Simulation summary

Crystal  Space group  System  Functional  Remark  Result
rhombohedral ZnInGaO4  R3m  Ta at the In position (Ta_In), ordered structure, +2 charge state, defect concentration 1×10²⁰ cm⁻³, electron-phonon scattering neglected  PBEsol (partly with r2SCAN force constants) + T-matrix and Boltzmann transport  the same calculation in r2SCAN missed its lab check on dopants that give free carriers; the real, disordered material conducts heat much less well  average mass-only phonon-defect scattering rate at 0.5 THz 0.0057 ns⁻¹; average mass-only phonon-defect scattering rate at 1 THz 0.10 ns⁻¹; average mass-only phonon-defect scattering rate at 1.5 THz 0.73 ns⁻¹; average mass-only phonon-defect scattering rate at 2 THz 9.3 ns⁻¹; average mass-only phonon-defect scattering rate at 3 THz 14 ns⁻¹; average mass-only phonon-defect scattering rate at 4 THz 21 ns⁻¹
the gas-phase dissociative ionization e⁻ + GeMe → Ge + CH3⁺ + 2 e⁻  -  -  PBE0-D3(BJ)//ωB97X-D3(BJ)  not checked against measurements; an atom's spin-orbit lowering may be too small  0 K thermochemical limit for the reaction 12.59 eV
non-crystalline HfO2 with 6.7 surface OH groups per square nanometer  -  reaction O-H* + Hf(MeCp)2Me2 → O-Hf(MeCp)2Me* + CH4 (Hf(MeCp)2Me2 = dimethylbis(methylcyclopentadienyl)hafnium) at a full inhibitor layer of acetic acid (bound by AcOH + OH* → C2H3O2* + H2O; 6.7 per nm²), less one molecule per cell,, cell footprint 1.19 nm², gas pressure set to 10 Pa  transition-state theory on HSE06-D3(BJ)//r2SCAN+rVV10  not checked against measurements; a surface atom is drawn up, over an unknown barrier; an unconfirmed saddle; one patch of a glass that a learned potential made; with estimated vibrations  log10(net TOF / s⁻¹) at 150 °C, without competing reactions -11.4; log10(net TOF / s⁻¹) at 250 °C, without competing reactions -9.7; log10(net TOF / s⁻¹) at 350 °C, without competing reactions -8.4
F substituting for one Mo atom at a depth of 0.7 Å in Mo(111)  -  F displaced from the lattice site after relaxation  BEEF-vdW on rescaled rev-vdW-DF2 geometries  the same calculation in rev-vdW-DF2 missed its lab check on pure metals  incorporation energy of F in place of Mo (F supplied by gaseous HF minus ½ H2, displaced atom going to crystalline Mo) -0.13 eV; energy change on moving the impurity to this site from an equivalent site 5.2 Å below the surface -4.05 eV
polar orthorhombic (Pca21) ZrO2 with N on 3.12% of the anion sites and F on 3.12% of the anion sites  -  fully relaxed Zr32O60N2F2 supercell  HSE06  not checked against measurements  Hill-averaged bulk modulus 210 GPa; polycrystalline shear modulus in the Hill approximation 107 GPa
single Si atom on a freestanding h-BN monolayer with one N vacancy  -  the relaxed defect's two sides differ, and one is called the upper  RPBE-D3(0) on r2SCAN+rVV10 geometries  r2SCAN+rVV10 missed the one such barrier measured; partly strain, at r2SCAN+rVV10's lattice constant  energy at the translocation transition state referenced to the gas-phase atom -1.47 eV; energy relative to an adatom on the pristine sheet (at the transition state for passing through) -0.81 eV
trigonal Cu2Al3  P-3m1  Al self-interstitial (Al_i)  PBEsol + dilute-defect thermodynamics  not checked against measurements  low-T effective defect formation energy, E_f^eff, for the on-stoichiometry crystal 1.30 eV
oxygen vacancy near the a-HfO2/a-SiO2 interface  -  0.8 Å into the amorphous SiO2 from interface 1, total charge 0, reaction: the O vacancy + H2 → 2 H on its cations  r2SCAN  one path at one site in one model; the bonds that change differ from those named; may include a change elsewhere in the stack; not checked against measurements  E_a,fwd 2.70 eV; activation energy of the reverse reaction 1.87 eV; reaction energy 0.83 eV